First-principles data

| formula | space group | case | method | remark | result | measured |
|---|---|---|---|---|---|---|
| F6GeK2 | P-3m1 | uniaxial strain ε = -1% along [0001] | DFT-PBEsol | - | minimum optical phonon frequency ω_min at the Γ point (imaginary modes negative) 80.99 cm-1; average high-frequency dielectric constant 2.110; isotropically averaged refractive index n(λ → ∞) 1.453; linear birefringence (e-ray index minus o-ray index) -0.014 | unstrained F6GeK2 (P-3m1): refractive index 1.383 (at 589 nm, middle principal value) |
| ZrTe2 | P-3m1 | - | r2SCAN+rVV10 | - | minimum optical phonon frequency ω_min at the Γ point (imaginary modes negative) 103.4 cm-1 | - |
| H2FeO2 | - | sheet, +1% biaxial strain in its plane | DFT-PBEsol | - | minimum optical phonon frequency ω_min at the Γ point (imaginary modes negative) 236.7 cm-1 | - |
| Hf2Se6Zr | P-31m | - | DFT (LDA) | - | minimum optical phonon frequency ω_min at the Γ point (imaginary modes negative) 60.04 cm-1 | - |
| PtSe4Zr | P2/m | shear strain of +3.38% between the [001] and [010] directions | rVV10 | - | minimum optical phonon frequency ω_min at the Γ point (imaginary modes negative) -105.0 cm-1 | - |
| CaFNSr | R3m | biaxially strained by +0.5% in the (0001) plane | DFT-PBEsol | - | minimum optical phonon frequency ω_min at the Γ point (imaginary modes negative) 121.6 cm-1 | - |
| Si-XII | - | +2% (0001) biaxial strain, out-of-plane dimension fixed | SCC-DFTB (tight binding) | - | minimum optical phonon frequency ω_min at the Γ point (imaginary modes negative) 140.3 cm-1 | - |
| Mg2Pb2Zn | P2/c | - | PET-OMAD-S (machine-learned potential) | doubtful: it relaxed to a cell whose proportions differ from the given one's by over 8% | minimum optical phonon frequency ω_min at the Γ point (imaginary modes negative) 15.13 cm-1 | - |
| CaHf2O6Sr | P4/mmm | at a pressure of 3 GPa | DFT-PBE | - | minimum optical phonon frequency ω_min at the Γ point (imaginary modes negative) -129.9 cm-1 | - |
| ordered MgS0.25Te0.75 | P-4m2 | biaxially strained by -0.75% in the (001) plane | optB88-vdW | - | minimum optical phonon frequency ω_min at the Γ point (imaginary modes negative) 52.92 cm-1 | - |
| ZnSnSb2 | I-42d | - | optB88-vdW | - | minimum optical phonon frequency ω_min at the Γ point (imaginary modes negative) 40.34 cm-1 | - |
| AlGaNP | P3m1 | -3% axial strain along [11-20] at fixed cross-section | MACE-MPA-0+D3(BJ) (machine-learned potential) | - | minimum optical phonon frequency ω_min at the Γ point (imaginary modes negative) 114.0 cm-1 | - |
| AlScO3 | Pm-3m | - | PET-OMat-S (machine-learned potential) | - | minimum optical phonon frequency ω_min at the Γ point (imaginary modes negative) -257.8 cm-1 | - |
| Ta3NbO10 | Amm2 | - | DFT-PBEsol | - | minimum optical phonon frequency ω_min at the Γ point (imaginary modes negative) 51.53 cm-1 | - |
| AlO8Si2Ta | I-4m2 | - | SevenNet-0 (machine-learned potential) | - | minimum optical phonon frequency ω_min at the Γ point (imaginary modes negative) -155.5 cm-1 | - |
| RbAu3Se2 | P-3m1 | -0.75% uniaxial strain along [0001] | DFT-PBE | - | minimum optical phonon frequency ω_min at the Γ point (imaginary modes negative) 25.82 cm-1; average high-frequency dielectric constant 5.667; isotropically averaged refractive index n(λ → ∞) 2.381; linear birefringence (e-ray index minus o-ray index) -0.431 | - |